amorphous HfO2 surface with an OH density of 6.7 nm⁻², reaction C6H15Si* + H2O → C6H16OSi + H* at a full inhibitor layer of butyl(dimethylamino)dimethylsilane (bound by SiMe2(nBu)(NMe2) + H* → SiC6H15* + C2H7N; 2.5 per nm²), 1.19 nm² cell by ωB97M-V//r²SCAN+rVV10 (remark: r2SCAN+rVV10 missed its lab check on layers' densities and losses; one patch of a glass that a learned potential made) → adsorbed-product state energy with respect to the isolated reactants -0.16 eV
bare copper(111), reaction [C8H20NSi]* + Ru(EtCp)2 → EtCp* + [C8H20NSi]Ru(EtCp)* (Ru(EtCp)2 = bis(ethylcyclopentadienyl)ruthenium) at a full inhibitor layer of butyl(dimethylamino)dimethylsilane (bound by SiMe2(nBu)(NMe2) → SiC8H20N* + ½ H2; 1.3 per nm²), 1.48 nm² cell by r²SCAN+rVV10 (remark: not checked against measurements) → adsorbed-product state energy with respect to the isolated reactants 1.63 eV
bare TiN(100), reaction RuO4 → RuO3* + O* at a full inhibitor layer of octylphosphonic acid (bound by OctPO3H2 → PC8H18O3* + ½ H2; 5.0 per nm²), 1.78 nm² cell by rev-vdW-DF2//r²SCAN+rVV10 (remark: not checked against measurements; its electronic state is in doubt; other bonds change too) → adsorbed-product state energy with respect to the isolated reactants -2.06 eV
methylated amorphous SiO2 (a model of SiOCH), with 2.8 Si-CH3 and 1.4 OH per nm², carrying the product of O-H* + Mo(PhEt)2 → O-Mo(PhEt)(PhEt·H)*, reaction Mo(PhEt)(PhEt·H)* + H2 → MoH(PhEt)* + PhEt·H2, 1.45 nm² cell by HSE06-D3(BJ)//r²SCAN+rVV10 (remark: not checked against measurements; one patch of a glass that a learned potential made; the precursor's own reaction is doubtful; the slab may have a lower form) → adsorbed-product state energy with respect to the isolated reactants 0.53 eV, net reaction energy with reactants and products at infinite separation 0.99 eV, by-product desorption energy 0.46 eV
bare ruthenium(0001), reaction Ru(tmm)(CO)3 → Ru(tmm)(CO)3* (between the inhibitors; Ru(tmm)(CO)3 = tricarbonyl(trimethylenemethane)ruthenium) at a full inhibitor layer of (3-aminopropyl)triethoxysilane (bound by APTES → SiC9H22NO3* + ½ H2; 1.3 per nm²), 1.57 nm² cell by rev-vdW-DF2//r²SCAN+rVV10 (remark: not checked against measurements) → adsorbed-product state energy with respect to the isolated reactants -2.13 eV
bare tungsten(110), reaction WF6 → WF5* + F* at a full inhibitor layer of aniline (bound by aniline → C6H6N* + ½ H2; 2.7 per nm²), 1.48 nm² cell by r²SCAN+rVV10 (remark: not checked against measurements; the inhibitors move aside, over an unknown barrier) → adsorbed-product state energy with respect to the isolated reactants -0.92 eV